hexagonal lanthanum oxide, N substitutional on O neighboring a Zr substitutional on La (NO–ZrLa), most stable configuration of each charge state by HSE06 (remark: its two charges lie on unlike sites or axes; it may have changed its form; not checked against measurements) -> CTL (0/-2) referenced to the valence band edge, +2% in-plane biaxial strain on (001) 4.706 eV
HfZrO4 (Pc), C on O's site next to La on Zr's site, an ordered alloy, in its lowest form at each charge by HSE06 (remark: the supercell may bias an open shell's anisotropy; its two charges lie on unlike sites or axes; a charge isn't stable at this strain; not checked against measurements) -> CTL (0/-1) referenced to the valence band edge, +2% in-plane biaxial strain on (001) 3.366 eV, thermodynamic transition level ε(0/-1) relative to the valence band maximum, uniaxial stress along [100] giving +1% strain 3.277 eV
low quartz (silica), Mg substitutional on Si neighboring the K interstitial (Mg_Si–K_i), most stable configuration of each charge state by HSE06 (remark: the supercell may bias an open shell's anisotropy; depends on the cell's size; it may have changed its form; not checked against measurements) -> CTL (0/-1) referenced to the valence band edge, +2% in-plane biaxial strain on (001) 2.151 eV